First-principles data

## α-Al2O3 (R-3c), Sb on Al's site, charge -2, Sb relaxed off the site, no free-carrier scattering, 1e20 defects/cm³, 300 K, relaxation-time approximation
PBEsol (partly with r²SCAN force constants) + T-matrix and Boltzmann transport results
remark: the same calculation in r2SCAN missed its lab check on dopants that give free carriers; the defect's scattering is probably a little low; may not be converged in the phonon mesh; the change in the bonds probably reaches beyond the atoms calculated
phonon frequency (below which 50% of the heat is carried): 4.3 THz
phonon mean free path (below which 50% of the heat is carried): 34 nm

## RuH(PF3)(a) → RuH(a) + PF3(a) on the ruthenium (0001) surface
optB88-vdW//rev-vdW-DF2 results
remark: the same calculation in rev-vdW-DF2 missed its lab check; a bond is so stretched that an adsorbate may be little more than its pieces; a ligand is bound by another atom than usual; the barrier may be far too high, as the path may not begin at the reactant's lowest pose; the path may not begin at the reactant's pose; the saddle is mainly another motion than the bond's breaking
activation barrier from the adsorbed reactant: 0.49 eV

## breakup of surface-bound TaNF4 into surface-bound TaF4 and N fragments on (10-11)-oriented, N-terminated epsilon-phase TaN
optB88-vdW//rev-vdW-DF2 results
remark: the same calculation in rev-vdW-DF2 missed its lab check; the saddle has no imaginary mode on a rigid slab; the barrier may be too low, as DFT didn't follow the whole path
activation barrier from the adsorbed reactant: 1.35 eV

## gas-phase ion-pair formation e⁻ + SnH3(SiMe3) → SnH3⁻ + SiMe3⁺ + e⁻
PBE0-D3(BJ)//ωB97X-D3(BJ) results
remark: not checked against measurements
thermochemical threshold energy at 0 K: 7.29 eV

## N on O's site in amorphous InGaZnO4, at an O site originally bonded to Ga at 1.86 Å, In at 2.17 Å, Zn at 2.18 Å, Zn at 2.19 Å
HISS results
remark: a learned potential made the glass; not checked against measurements, and a related check on crystals missed; a single hole may be bound too weakly; one site in one model
effective correlation energy U: 0.00 eV

## 1/2 Nb2Cl10(s) → NbCl5(g), molecular crystal, space group P21/c, 2 formula units per primitive cell
rev-vdW-DF2 results
remark: this method missed its lab check on differences between like compounds
change in zero-point energy on sublimation: -2.3 kJ/mol

## bare Co(0001) substrate, ordered monolayer of the carboxylic acid C9H18O2 (R-COOH → RCOO* + ½ H2, R = octyl), 4.76 molecules per nm², 1 per cell
rev-vdW-DF2 results
remark: not checked against measurements
reaction energy per molecule (from the uncoated surface and the gas, negative if favourable): -1.64 eV
reaction energy per area (from the uncoated surface and the gas, negative if favourable): -7.8 eV/nm²
work function of the uncoated surface: 5.23 eV

## AlNi (Pm-3m), interstitial Br atom (Br_i), most stable site, Br next to 4 Ni and 4 Al, Br taken from Br2 gas
PBEsol on rescaled r²SCAN geometries results
remark: not checked against measurements; the small cell strains the interstitial, raising its energy
solution energy (without zero-point energy): 6.99 eV
solution energy (with zero-point energy from r2SCAN): 7.02 eV

## uncovered amorphous HfO2 surface, top Hf atom (originally bonded to 5 O) carrying 1 acac (the surface has 1 H on its O atoms), 1.19 nm² cell
r²SCAN+rVV10 results
remark: one patch of a glass that a learned potential made
Bader charge of the Hf atom: 2.74 e
total Bader charge of the ligands: -0.68 e
outward displacement of the Hf atom: 0.12 Å
length of the Hf atom's shortest bond to the surface: 2.05 Å
number of the Hf atom's remaining bonds to the surface: 5

## AsH3 adsorbed on β-Si3N4(0001) with 6.0 F and 6.0 NH per nm², coverage 0.67 per nm², intact
r²SCAN+rVV10 results
shortest nonbonded distance from adsorbate As to surface H: 2.90 Å
largest change in As-H bond length on adsorption: -0.003 Å

## Ge-doped wurtzite Al0.67Sc0.33N with Ge on 6.25% of cation sites and charge-compensating vacancies on 2.08% of cation sites, stress-free, one quasi-random Al28Sc16Ge3N48 cell, uniform polarization reversal through the layered hexagonal structure
r²SCAN+rVV10 results
mean travel of the anions relative to the cations: 1.036 Å
effective charge of an anion over its travel: -3.03 e

## quartz (O2Si) (P3221), H-Ga pair (H_i–Ga_Si), net spin 0 μB at charge 0 and 1 μB at charge -1
DFT (r2SCAN) results
remark: it has rearranged away from the named sites; one charge is never the lowest (negative U); one vibration describes it poorly; from an extrapolated curve; such values missed their lab check
Huang Rhys factor (charge -1, from the geometry of charge 0): 72

## Pt (Fm-3m), slip by 1/6[11-2] on (111)
PBEsol on r²SCAN geometries results
remark: not checked against measurements
unstable stacking fault energy (relaxed only along the normal): 332 mJ/m²
fault energy after the whole slip (relaxed only along the normal): 323 mJ/m²

## adsorbed Ru monomer on Mo(110) with a quarter monolayer of Ru alloyed into the top layer
transition-state theory on RPBE with r²SCAN+rVV10's prefactor results
remark: not checked against measurements; the added element's arrangement is assumed
rate per path of hopping in the easiest direction (25 °C): 0.031 s⁻¹
rate per path of hopping in the easiest direction (100 °C): 18 s⁻¹
rate per path of hopping in the easiest direction (250 °C): 26000 s⁻¹
rate per path of hopping in the easiest direction (400 °C): 1.5e+06 s⁻¹

## Bi3/Ti(0001), lowest flat-lying form
DFT-PBEsol results
remark: the program warned about an electronic state; the slab's magnetism may be an artefact
shortest Bi-Bi distance within the cluster: 3.47 Å
shortest distance to a surface Ti atom: 2.74 Å
net Hirshfeld spin moment on the cluster: 0.0 μB
adhesion energy against the free cluster frozen in this shape (positive if bound): 10.05 eV

## reaction BH3* + F* → BH2* + HF* on the Ir(211) surface
optB88-vdW//rev-vdW-DF2 results
remark: not checked against measurements
reaction energy (each species adsorbed separately): 0.11 eV